r²SCAN run on AgBaGe2 (Cmcm) finished: Ba 5d projected DOS at the Fermi level (states/eV per Ba atom) = 0.37, Ag 4d projected DOS at the Fermi level (states/eV per Ag atom) = 0.086, Ge 4s projected DOS at the Fermi level (states/eV per Ge atom) = 0.034, Ge 4p projected DOS at the Fermi level (states/eV per Ge atom) = 0.43